First-principles data

Calculations on defect chalcopyrite cadmium aluminum selenide (space group I-4, #82) with r2SCAN+rVV10 shifted to the HSE06 gap yield a n$_∞$ of 2.38, a high-frequency dielectric constant of 5.66, an index of refraction n for 589 nm light of 2.51, a long-wavelength Δn of 0.019, a Δn at 589 nm of 0.021 and an Abbe coefficient of 14.

With r2SCAN+U, we obtain for CeIn$_3$Br$_6$ (space group P2$_1$/c, #14) a total magnetic moment per atom of 0.10 Bohr magnetons per atom.